Task: estimate the PET-MAD-S 1.6 (machine-learned potential) result for HfNbMo2N4 (space group P2/m).
Answer: bulk modulus 278 GPa

Q: What does HSE06 give for cubic Laves phase TaCr2 (-1% uniaxial strain parallel to [111]) (remark: without LO-TO splitting)?
A: The ω_max(Γ) is 420 cm⁻¹.